DFT results

AuCo8Hf3 in P3m1 | DFT-r2SCAN | ωp: 2.62 eV | rms Fermi velocity ⟨v_F²⟩^(1/2): 1.78 ×10⁵ m/s | resistivity–mean free path product (ρλ): 16.1 ×10⁻¹⁶ Ω m² | lowest plasma frequency ωp: 2.59 eV | maximum plasma energy ħω_p: 2.67 eV | resistivity–mean free path product along the best axis: 16.0 ×10⁻¹⁶ Ω m²
RbCO2F in P21/m | r²SCAN shifted to the HSE06 gap | long-wavelength refractive index: 1.44 | electronic part of the relative permittivity (εel): 2.07 | refractive index at 589 nm: 1.45 | birefringence Δn at long wavelengths: 0.166 | birefringence at 589 nm: 0.175 | Abbe number Vd: 75